r2SCAN+rVV10 predicts that a surface Co atom (bonded to 9 Co, and to Al of the adsorbate; level with the adsorbate-free surface's top heavy atom) beside intact adsorbed AlMe2Cl on bare Co(0001) (coverage 1.19 per nm²) (remark: partly dissociated, with a bond stretched by over 18%; at best metastable, as a reacted form is lower) has a Co-Co bond length (min) of 2.39 Å, a longest Co-Co bond distance of 2.51 Å and a r(Co_surf–Al_ads) of 2.51 Å.